Calculated properties

formula; space group; functional; result
Fe3Ni; Fm-3m; r2SCAN; computed band gap 0.00 eV
K4Cu3PdF12 (potassium copper palladium fluoride); Im-3m; r2SCAN; net moment 0.05 μB per atom
InSnO2F; P4mm; r2SCAN+rVV10; "field gradient Vzz (O) -1.79 ×10²¹ V/m²; field gradient's asymmetry (O) 1; quadrupole coupling size (O) 1.11 MHz; highest NQR line (O) 0.293 MHz; field gradient Vzz (F) 8.84 ×10²¹ V/m²; field gradient's asymmetry (F) 0.00"
intermetallic Sc8NiGa3; P6_3mc; r2SCAN; net moment 0.00 μB per atom